Simulation summary

Formula, System, Theory, Remark, Result
silicon sitting on aluminum or gallium sites where the AlN layer meets the underlying GaN(0001), 0.71×10¹⁴ cm⁻², r2SCAN, -, segregation energy (from the interior of GaN) 0.31 eV; segregation energy (from the interior of AlN) -0.23 eV
cubic PbS (111) with a hexagonal WS2 (0001) overlayer, -, r²SCAN+rVV10 with HSE06 band edges, -, valence offset (film less substrate) -1.18 eV
I-42m Cu2ZnSiTe4(001) on Cmc21 Al4CO4(010), -, r²SCAN+rVV10, -, work of separation 0.49 J/m²; shortest distance across 1.96 Å; interface dipole 0.62 eV
"crystalline Ti3AlC4 on amorphous ZrO2, interfacial oxygen 4.5 nm⁻²", -, r2SCAN, a learned potential made the glass; this method failed its lab check, effective work function 3.770 eV
HfIr3–SiGe (100) interface, -, r2SCAN, -, interface energy 0.32 J/m²
fcc Rh (100)/4H SiC (10-10), -, r²SCAN+rVV10, -, shortest distance across 2.00 Å; interface dipole -0.05 eV
P4mm BaTiO3(110) on Pnma LaCrO3(100), -, r²SCAN+rVV10 with HSE06 band edges, -, valence offset (film less substrate) -0.78 eV; conduction offset (film less substrate) -1.90 eV
cubic ScPt (111)/rhombohedral Pt3Te4 (0001), -, r²SCAN+rVV10, -, work of separation 1.63 J/m²; shortest distance across 2.74 Å; contact potential -2.00 eV
orthorhombic TiSi (001)/tetragonal PdS (110), -, r²SCAN+rVV10, this method failed a lab check: work of separation, work of separation 1.98 J/m²
"crystalline NbTa on amorphous ZrO2, interfacial oxygen 2 nm⁻²", -, r2SCAN, a learned potential made the glass, work function of the parted electrode 4.696 eV; unrelaxed work of separation 3.510 J/m²
"In0.8125Ga0.1875As0.6875P0.3125/InP heterojunction, coherently strained to (001)-oriented InP", -, HSE06 + spin-orbit coupling, -, electron barrier from the first layer into the second 0.281 eV; hole barrier from the first layer into the second 0.375 eV; calculated first layer's gap 0.728 eV; calculated second layer's gap 1.384 eV
crystalline MoTiN2 on amorphous Al2O3, -, r2SCAN, a learned potential made the glass; this method failed its lab check, effective work function 3.566 eV
R-3m Y2C(10-14) on P-6m2 WC(10-10), -, r²SCAN+rVV10, -, work of separation 2.91 J/m²; shortest distance across 1.45 Å; contact potential -2.59 eV
rhombohedral IrF3 (0001) with a hexagonal BN (0001) overlayer, -, r²SCAN+rVV10 with HSE06 band edges, -, valence offset (film less substrate) -0.59 eV; conduction offset (film less substrate) 1.69 eV
Ta on SiGe(110), -, r²SCAN with HSE06 band edges, -, electron barrier 0.68 eV; hole barrier 0.35 eV
fcc Ni (110) deposited on cubic GaSb (110), -, r²SCAN+rVV10 with HSE06 band edges, this method failed a lab check: a barrier's change between two metals on one substrate, electron barrier 0.46 eV; hole barrier 0.16 eV
hexagonal PtSn (10-11)/hexagonal LaBr3 (10-10), -, r²SCAN+rVV10, this method failed a lab check: work of separation, work of separation 0.45 J/m²
L12 ScRh3 (100) deposited on tetragonal MgSiAs2 (001), -, r²SCAN+rVV10 with HSE06 band edges, this method failed a lab check: a barrier's change between two metals on one substrate, electron barrier 0.86 eV; hole barrier 0.90 eV
Cmcm Ta3N5(110) on Pmc21 AlGaN2(100) [wurtzite (11-20)], -, r²SCAN+rVV10, -, work of separation 2.01 J/m²; shortest distance across 1.86 Å; interface dipole -0.27 eV
"InP/In0.9375Al0.0625As0.5P0.5 heterojunction, coherently strained to (001)-oriented InP", -, HSE06 + spin-orbit coupling, -, electron barrier from the first layer into the second -0.147 eV; hole barrier from the first layer into the second -0.265 eV; calculated first layer's gap 1.384 eV; calculated second layer's gap 0.972 eV
I41/amd Sn(110) on R-3m GaGeTe(0001), -, r²SCAN+rVV10, -, shortest distance across 3.72 Å; interface dipole 0.23 eV
tetragonal V8N (110)/brownmillerite Ba2In2O5 (100), -, r²SCAN+rVV10, -, shortest distance across 1.79 Å; interface dipole 0.58 eV
crystalline Hf3Mo on amorphous Al2O3, -, r2SCAN, a learned potential made the glass; this method failed its lab check, effective work function 3.791 eV
hexagonal NiSb (10-11)/tetragonal AlGaAs2 (001) [zincblende (100)], -, r²SCAN+rVV10, this method failed a lab check: work of separation, work of separation 1.48 J/m²